{"formula": "gas-phase reaction Hf(NH2)2(NMe2)2 → Hf(NH2)(NMe2)2 + NH2", "xc": "r2SCAN-D4//PBE0-D3(BJ)", "remark": "not checked against measurements", "enthalpy of bond dissociation at 298 K [kJ/mol]": 418.8}
{"formula": "a-InGaZnO (In:Ga:Zn = 1:1:4)", "case": "O atom (neighbours Ga at 1.87 Å (which has 3 O), Zn at 2.02 Å (4 O), Zn at 2.03 Å (4 O), In at 2.16 Å (5 O); 2.84 Å from the defect) at an O vacancy holding one H (charge 0; as H on metal; the missing O was bonded to 1 Ga and 2 Zn; nearest metals Ga at 1.8 Å, Zn at 1.9 Å, Zn at 2.1 Å, Zn at 3.2 Å and Zn at 3.2 Å)", "xc": "HSE06 on r2SCAN geometries", "remark": "a learned potential made the glass; this form is never the stable one in HSE06", "Ns↑ − Ns↓ in the atom's PAW sphere [electrons]": 0.005, "p component of the local spin magnetization in the PAW sphere [electrons]": 0.039}
{"formula": "amorphous Ga-Zn oxide (Ga:Zn = 1:2)", "case": "Zn atom (neighbours O at 1.91, 1.97, 1.97 and 2.02 Å; nearest metal Zn at 2.74 Å; 4.38 Å from the defect) at an O vacancy (charge +1; the missing O was bonded to 2 Ga and 1 Zn; nearest metals Ga at 1.7 Å, Ga at 1.7 Å, Zn at 2.2 Å, Zn at 2.7 Å and Zn at 3.6 Å)", "xc": "LAK on r2SCAN geometries", "remark": "a learned potential made the glass; this form is never the stable one in HSE06", "Ns↑ − Ns↓ in the atom's PAW sphere [electrons]": 0.001, "p component of the local spin magnetization in the PAW sphere [electrons]": 0.002, "d-orbital spin population in the atom's PAW sphere [electrons]": 0.003}
{"formula": "wurtzite AlN with Hf on 18.8% of the cation sites and compensating vacancies on 6.25% of the cation sites", "case": "stress-free, one quasi-random Al36Hf9N48 cell", "xc": "DFT (LDA)", "remark": "the same calculation in HSE06 missed its lab check", "calculated band gap Eg (counting any defect levels) [eV]": 2.45}
{"formula": "breakdown of CH2C already adsorbed on iridium (111) into CH2* and adsorbed C", "xc": "harmonic transition-state theory on r2SCAN+rVV10//rev-vdW-DF2", "remark": "the same calculation in rev-vdW-DF2 missed its lab check on barriers; further bonds break past the saddle", "base-10 logarithm of the forward reaction rate constant in s⁻¹ at 200 °C": -6.5, "base-10 logarithm of the forward reaction rate constant in s⁻¹ at 300 °C": -3.1, "base-10 logarithm of the forward reaction rate constant in s⁻¹ at 400 °C": -0.6, "lg(k_rev/s⁻¹) at 300 °C, site-normalised, unit coverages": 1.7}
{"formula": "perovskite CaZrO3", "case": "(001) film at 0% biaxial strain, space group Pnma", "xc": "r2SCAN+rVV10", "remark": "not checked against measurements", "Zr effective coordination number": 6, "maximum displacement d_max of Zr from its ideal site [Å]": 0.00, "maximum displacement d_max of O from its ideal site [Å]": 0.65}
{"formula": "SiO2 etching by aqueous HF2⁻ plus NH4⁺ (cluster Si(OSiH3)F2-OSiH3, Si-O bond broken)", "case": "3 further explicit waters, etchant at 1 mol/L, its parts already together, associative path", "xc": "PBE0-D3(BJ)/SMD//B3LYP-D4", "remark": "this method missed its lab check", "ΔG‡(25 °C, largest rise from reactants or any earlier minimum) [kJ/mol]": 41.8, "log10(k_Eyring/s⁻¹) per bond at 25 °C with 1 mol/L pre-associated etchant": 5.5}
{"formula": "nucleophilic cleavage by F⁻ of the Si–N bond in the Si(OH)3-NHSiH3 cluster model of Si3N4 in aqueous media", "case": "3 further explicit waters, etchant at 1 mol/L, associative path", "xc": "LC-ωPBE-D3(BJ)/SMD//B3LYP-D4", "remark": "this method missed its lab check; the change with temperature is unreliable; ωB97M-V's Si-N barriers are far below those from measured etch rates", "log10 of the Eyring rate constant per bond (s⁻¹) at 80 °C and 1 M etchant": 0.8}
{"formula": "C11b MoSi2(110) with a flat, clean surface", "case": "142 Å² surface cell", "xc": "r2SCAN + Boltzmann transport", "remark": "this method missed its lab check on pure metals", "complement of the specularity parameter, 1 - p (0 for specular scattering)": 0.000, "resistivity increase due to surface scattering times film thickness, per surface, for thick films, averaged over the direction of current flow [μΩ cm nm]": 0.00, "surface-scattering contribution to the resistivity–thickness product per surface, thick-film limit, current along [1-10] [μΩ cm nm]": 0.00, "surface-scattering contribution to the resistivity–thickness product per surface, thick-film limit, current along [001] [μΩ cm nm]": 0.00, "fraction of drift momentum lost in electron scattering, 1 - p, before relaxation (0 if specular)": 0.000, "thickness-normalized surface resistivity contribution, Δρ·t per surface, thick film, hypothetical perfectly diffuse surface [μΩ cm nm]": 91.77}
{"formula": "2H-phase MoSe2 (P63/mmc) with 12.5% substitution of Ta for Mo (dopant density 2.0×10²¹ cm⁻³)", "case": "bulk layered crystal, periodic array of neutral dopants, at the undoped r2SCAN+rVV10 lattice, no spin-orbit coupling", "xc": "LAK on r2SCAN+rVV10 geometries", "remark": "not checked against measurements", "dopant-induced VB edge shift (host-core reference) [eV]": 0.190, "remaining spectral weight at the top of the valence band [%]": 90, "Ta contribution to the valence band maximum [%]": 8.3, "energy of the minority-spin valence band edge relative to the majority-spin edge [eV]": 0.066, "doping-induced conduction band edge shift (aligned at the host cores) [eV]": 0.099, "Bloch spectral weight of the CB edge [%]": 92}
{"formula": "Al", "sg": "#225", "case": "H-S pair, with H interstitial and S substituting off-center for Al,, 108-site supercell, 2.52 Å apart, sharing no host neighbours, H beside 3 Al, S beside 3 Al", "xc": "DFT (r2SCAN)", "relaxation volume change ΔV_rel on pairing [Å3]": 0.4, "greatest distance moved by a host atom [Å]": 0.14, "q_Bader(H) [e]": -0.98, "minimum H-Al distance [Å]": 1.81, "q_Bader(S) [e]": -1.77, "minimum S-Al distance [Å]": 2.36}
{"formula": "CCHCC adsorbed on the Rh (211) facet", "xc": "rev-vdW-DF2", "net Bader charge of the adsorbate [e]": -0.90, "ΔΦ_ads at an area of 1.07 nm² per adsorbate [eV]": -0.08, "highest harmonic wavenumber of the adsorbate [cm⁻¹]": 2991}